Calculated properties

Calculations on the reaction HCOOH* → CHOH* + O* on Mo(110) precovered with 6.2 O per nm² (1.12 nm² cell) with harmonic transition-state theory on optB88-vdW//rev-vdW-DF2 (remark: the same calculation in rev-vdW-DF2 missed its lab check on clean surfaces' barriers; the barrier may be too high, as the path starts above the reactants' lowest state) yield a log10 of the backward rate constant in s⁻¹ (300 °C, per site at unit coverages) of 0.4.
With harmonic transition-state theory on rev-vdW-DF2, we obtain for loss of one H atom from adsorbed CH2 to the surface, forming CH* and H*, on Si-terminated MoSi2(112) in the tetragonal phase (remark: this method missed its lab check on barriers; the surface itself rearranges) a log10 of the backward rate constant in s⁻¹ (300 °C, per site at unit coverages) of 4.2.